First-principles data

We ran GGA-PBE on the (100) surface of In3PAsSb in Imm2 (4.4 Å film) and found that its conduction band minimum below the vacuum level is 3.80 eV. When a 2D form of ε-GaTe in P-6m2 (1 layer thick) is calculated with LDA, the conduction band minimum below the vacuum level is 3.98 eV. When a sheet of 3R-MoSe2 in R3m (4 layers) is calculated with HSE06@PBE (remark: doubtful: the step to a band edge, which was taken from another method's bands, may not hold here), the conduction band minimum below the vacuum level is 3.80 eV. We ran LDA on a 2D form of WMoO6 in Pmn21 (1 layer thick) (remark: doubtful) and found that its conduction band minimum below the vacuum level is 7.29 eV. When a 2D form of BAs in Fmm2 (N = 2 layers) is calculated with LDA (remark: doubtful: the cell's symmetry or starting geometry may have kept it from a lower structure), the conduction band minimum below the vacuum level is 4.47 eV. We ran revTPSS on a 2D form of Zr2SSe3 in Cm (1 layer thick) and found that its conduction band minimum below the vacuum level is 5.19 eV. We ran HSE06 on a 2D form of Sb2Te3 in R-3m (N = 3 layers) and found that its conduction band minimum below the vacuum level is 4.30 eV. We ran GGA-PBE on the Na3LiI4(10-10) surface in R-3m (6.5 Å slab) and found that its conduction band minimum below the vacuum level is 2.46 eV. When the rutile-type ZrO2(001) surface in P42/mnm (9.7 Å slab) is calculated with GGA-PBE, the conduction band minimum below the vacuum level is 2.02 eV. As measured, ZrO2 (phase not stated) has an electron affinity of 2.4 eV. When a 2D form of In3Ga3S2Se4 in Cm (N = 2 layers) is calculated with r2SCAN+D3(BJ) (remark: doubtful), the conduction band minimum below the vacuum level is 4.28 eV. When the Ge2Si3(001) surface in C2/m (H-capped slab of thickness 5.3 Å) is calculated with AM05, the conduction band minimum below the vacuum level is 2.86 eV. We ran rev-vdW-DF2 on the LiAlS2(11-20) surface in P3m1 (11.3 Å slab) and found that its conduction band minimum below the vacuum level is 3.79 eV. We ran GGA-PBE on the (010) surface of Al3PAs2 in Cc (11.9 Å film) and found that its conduction band minimum below the vacuum level is 4.52 eV. We ran HSE06@PBE on the Ga3PAsSb(100) surface in Imm2 (8.2 Å slab) and found that its conduction band minimum below the vacuum level is 3.74 eV. We ran HSE06+D3(BJ) on a 2D form of Bi2Sb2Se3Te3 in Pm (1 layer thick) (remark: doubtful) and found that its conduction band minimum below the vacuum level is 4.64 eV. When neutral S_W in a sheet of WS2 (36 atoms per supercell) is calculated with HSE06, the conduction band minimum below the vacuum level is 4.70 eV.